Ir-Pt-In compound Ir4PtIn5 (space group #123)
functional: r2SCAN
shear modulus: 66.1 GPa
Young's modulus: 178 GPa
Poisson ratio: 0.34
density: 15.1 g/cm³
hydrostatic bulk modulus: 191 GPa
universal anisotropy index: 0.38

La2Ag2GeSi (space group P-6m2)
functional: r2SCAN
shear modulus: 43.5 GPa
Young's modulus: 110 GPa
Poisson ratio: 0.26
density: 6.87 g/cm³
hydrostatic bulk modulus: 76.2 GPa
universal anisotropy index: 0.13

rhodium aluminum silicide (Rh2AlSi2) (space group #164)
functional: r2SCAN
shear modulus: 67.1 GPa
Young's modulus: 179 GPa
Poisson ratio: 0.33
density: 6.68 g/cm³
hydrostatic bulk modulus: 176 GPa
universal anisotropy index: 0.63

Ca-Fe-Al compound CaFeAl4 (space group #51)
functional: r2SCAN
shear modulus: 57.2 GPa
Young's modulus: 136 GPa
Poisson ratio: 0.19
density: 3.17 g/cm³
hydrostatic bulk modulus: 72.6 GPa
universal anisotropy index: 0.65

strontium scandium indium selenide (Sr2ScInSe5) (space group #36)
functional: r2SCAN+rVV10
shear modulus: 25.4 GPa
Young's modulus: 64.2 GPa
Poisson ratio: 0.26
density: 5.09 g/cm³
hydrostatic bulk modulus: 44.5 GPa
universal anisotropy index: 0.28

EuOs2P2 (space group I4/mmm)
functional: r2SCAN
shear modulus: 60.0 GPa
Young's modulus: 148 GPa
Poisson ratio: 0.24
density: 11.2 g/cm³
hydrostatic bulk modulus: 65.3 GPa
universal anisotropy index: 3.5

LiAsF6·H2O (space group #74)
functional: r2SCAN
shear modulus: 17.3 GPa
Young's modulus: 42.2 GPa
Poisson ratio: 0.22
density: 2.98 g/cm³
hydrostatic bulk modulus: 23.9 GPa
universal anisotropy index: 0.27

strontium rhodium oxide (SrRh2O4) (space group #62)
functional: r2SCAN
shear modulus: 87.0 GPa
Young's modulus: 227 GPa
Poisson ratio: 0.30
density: 7.38 g/cm³
hydrostatic bulk modulus: 190 GPa
universal anisotropy index: 0.24

strontium gold arsenide (Sr2AuAs) (space group #225)
functional: r2SCAN+rVV10
shear modulus: 30.3 GPa
Young's modulus: 75.5 GPa
Poisson ratio: 0.24
density: 6.87 g/cm³
hydrostatic bulk modulus: 49.1 GPa
universal anisotropy index: 0.49

lanthanum iron cobalt silicide (La2Fe3CoSi4) (space group #115)
functional: r2SCAN
shear modulus: 66.9 GPa
Young's modulus: 164 GPa
Poisson ratio: 0.23
density: 6.07 g/cm³
hydrostatic bulk modulus: 98.9 GPa
universal anisotropy index: 0.28

AlGaIr2Ni2Ti2 (space group #115)
functional: r2SCAN
shear modulus: 82.1 GPa
Young's modulus: 218 GPa
Poisson ratio: 0.33
density: 10.7 g/cm³
hydrostatic bulk modulus: 213 GPa
universal anisotropy index: 1.2

Co2Pd6Cu (space group Fmmm)
functional: r2SCAN
shear modulus: 58.7 GPa
Young's modulus: 158 GPa
Poisson ratio: 0.35
density: 10.9 g/cm³
hydrostatic bulk modulus: 174 GPa
universal anisotropy index: 1.6

calcium titanium oxide (CaTi5O11) (space group #62)
functional: r2SCAN
shear modulus: 73.6 GPa
Young's modulus: 194 GPa
Poisson ratio: 0.32
density: 3.75 g/cm³
hydrostatic bulk modulus: 177 GPa
universal anisotropy index: 0.06

Ti4NbPd3 (space group P4/mmm)
functional: r2SCAN
shear modulus: 39.3 GPa
Young's modulus: 108 GPa
Poisson ratio: 0.38
density: 7.78 g/cm³
hydrostatic bulk modulus: 150 GPa
universal anisotropy index: 4.1

strontium palladium antimonide (SrPdSb) (space group #187)
functional: r2SCAN+rVV10
shear modulus: 25.3 GPa
Young's modulus: 66.6 GPa
Poisson ratio: 0.32
density: 6.53 g/cm³
hydrostatic bulk modulus: 53.1 GPa
universal anisotropy index: 0.59

Pr-Mg-Ni compound PrMg2Ni9 (space group #166)
functional: r2SCAN
shear modulus: 67.5 GPa
Young's modulus: 175 GPa
Poisson ratio: 0.30
density: 7.45 g/cm³
hydrostatic bulk modulus: 143 GPa
universal anisotropy index: 0.21